1. nickel gallium sulfide Ni2GaS3 (space group #62): r²SCAN largest atomic moment 0.91 μB, magnetisation 0.00 T, size of the spin polarisation at Fermi level 0.00 %, lead of parallel spins over the best other order -7 meV per magnetic atom
2. lead titanium oxide Pb2Ti3O8 (space group #12), sodium at an interstitial site (Na(i)): r2SCAN+rVV10, against HSE06's band edges defect's donor level, below the conduction-band bottom 0.30 eV, defect's deepest level, from the nearer band edge 0.30 eV
3. magnesium mercury selenide MgHgSe2 (space group #122): r2SCAN+rVV10 density 5.80 g/cm³, energy above competing phases 36 meV/atom, cohesive energy 2.82 eV/atom
4. Y-Sc-Rh compound YSc2Rh (space group #62): r²SCAN bulk modulus 70 GPa
5. HfNi6Si4 (space group P-6m2), (20-21) surface: r²SCAN (remark: on the NiSi side of (20−21), with the saddle 0.67 eV below the gas) barrier to splitting gaseous NH3 in r2SCAN 0.00 eV
6. CaGeO3 (space group C2/c): r²SCAN bulk modulus 77 GPa; vs experiment: CaGeO3 (perovskite, Pnma): bulk modulus 198 GPa (isotropic aggregate)
7. YNi2Si (space group Pnma): r²SCAN magnetic moment 0.00 μB per atom
8. MgZn2-type ZrRu2: r²SCAN magnetic moment 0.00 μB per atom